First-principles data

We ran LAK on r²SCAN geometries on a Zn atom (neighbours O at 1.93, 1.96, 1.99 and 2.11 Å; H at 1.72 Å; nearest metal Ga at 2.67 Å; 1.72 Å from the defect) at interstitial H (charge 0; as H on metal; nearest metals Zn at 1.7 Å, Zn at 1.7 Å, Ga at 3.0 Å, Zn at 3.3 Å and In at 3.4 Å) in low-density amorphous InGaZnO₄ (5.53 g/cm³) (remark: a learned potential made the glass; the structure isn't a minimum in HSE06; the isotropic part lacks core polarization; this form is never the stable one in HSE06) and found that its isotropic part of the ⁶⁷Zn hyperfine interaction is -42.8 MHz, its ⁶⁷Zn hyperfine principal value (smallest in magnitude) is -32.6 MHz, its intermediate-magnitude ⁶⁷Zn A-tensor principal component is -34.2 MHz and its largest-magnitude ⁶⁷Zn A-tensor principal component is -61.6 MHz.